- Cd$_4$PbS$_8$Sn$_3$ [Pmm2, No. 25]: HSE06 hybrid DFT calculated energy band gap 0.69 eV
- TiTa2Ru4Al [P4/mmm]: r2SCAN meta-GGA unit-cell parameter a 3.102 angstrom, unit cell dimension c 12.29 angstrom, crystallographic density D$_x$ 11.81 g/cm^3, mean nearest-neighbour (NN) spacing 2.665 angstrom, min. internuclear distance 2.652 angstrom
- Ni$_4$Pt$_4$Ru$_4$TaTi$_3$ [Immm, No. 71]: r2SCAN meta-GGA formation energy per atom -0.57 eV/atom
- Al$_3$Ca$_2$Si$_4$ [P2$_1$, No. 4]: DFT (PBEsol) DOS within ~0.4 eV of E$_F$ 0.373 states/eV per atom
- cubic indium digermanate, substitutional B impurity at the Ge site, 1/8 substitution: r2SCAN meta-GGA total spin magnetic moment of the cell 1 μ_B, maximum local spin moment 0.418 μ_B
- BiCl$_6$Li$_2$Tl [R$\bar{3}$, No. 148], neutral Cl vacancy defect, 30-atom simulation cell, with respect to the elemental phases: PET-OMat-S (machine-learned potential) formation enthalpy 2.84 eV
- Al$_2$IrRh [Fm$\bar{3}$m, No. 225]: sX-LDA DOS within ~0.2 eV of E$_F$ 0.246 states/eV per atom, mean magnitude of the group velocity on the Fermi surface 6.120 10⁵ m/s
- Ga$_2$O$_2$Sc$_5$Y [Amm2, No. 38]: HSEsol+SOC DOS within ~0.4 eV of E$_F$ 0.533 states/eV per atom
- ordered In$_{0.5}$Ga$_{0.5}$P [P4/mmm, No. 123]: TPSS DOS within ~0.4 eV of E$_F$ 0.460 states/eV per atom
- dimanganese boride [I4/mcm, No. 140], substitutional C impurity at the B site, 1/8 substitution: PET-MAD-S 1.6 (machine-learned potential) energy of substitution 1.74 eV
- HgZn5Se3Te3 [P3m1], neutral Se-on-Zn antisite (site 3 of 5), 36-atom cell, from the pure elements: MACE-MPA-0 (machine-learned potential) formation enthalpy 2.44 eV
- AlAsInSb [R3m, No. 160], substitutional Te impurity at the Sb site (next to 1 Al and 3 In), 1/8 substitution: DFT (PBEsol) (remark: doubtful) energy of substitution -0.08 eV
- Hg$_2$STe$_2$Zn [I$\bar{4}$m2, No. 119], (100) surface, film thickness 8.7 Å: HSE06 hybrid DFT ionization potential 5.51 eV
- ClNaO$_3$ [P2$_1$3, No. 198]: r2SCAN meta-GGA unit-cell parameter a 6.539 angstrom [expt.: a = 6.568 Å (298 K)]
- MoReSe$_6$Ta [Cm, No. 8], sheet, 1-layer slab: BEEF-vdW cleavage energy 0.23 J/m2
- BaVO2H [P4/mmm], neutral Ba vacancy, 30-atom cell, from the pure elements: HSE06 hybrid DFT (remark: doubtful: it includes the strain energy of another functional's geometry) formation enthalpy 6.25 eV
- FO$_7$SbTa$_2$ [Cmmm, No. 65]: SCAN+rVV10 cell volume per atom 11.9 Å3/atom
- NRhTi$_2$ [R$\bar{3}$m, No. 166], substitutional C impurity at the N site, 1/7 substitution: PET-OMat-S (machine-learned potential) energy of substitution 1.78 eV
- AlCNNb [P3m1, No. 156], substitutional Mo impurity at the Nb site (next to 1 C and 4 N), 1/12 substitution: DFT (PBEsol) DOS within ~0.4 eV of E$_F$ 0.180 states/eV per atom
- Ca$_2$Ni$_3$O$_8$ [C2/m, No. 12], (110) surface, film thickness 5.0 Å: r2SCAN+rVV10 EA 4.85 eV
- CoTi$_3$ [Cmcm, No. 63]: HSEsol DOS within ~0.4 eV of E$_F$ 0.830 states/eV per atom
- A15 Mo$_3$Sn, substitutional Hf impurity at the Mo site, 1/24 substitution: rev-vdW-DF2 (remark: doubtful: it includes the strain energy of another functional's geometry) energy of substitution -0.98 eV
- Ca3Zn4 [Immm], (010) surface, 6.6 Å film: r2SCAN+rVV10 electron work function 3.17 eV
- Ni$_4$Pd [C2/m, No. 12], (001) surface, film thickness 15.9 Å: SevenNet-l3i5 (machine-learned potential) E$_{surf}$ 2.40 J/m2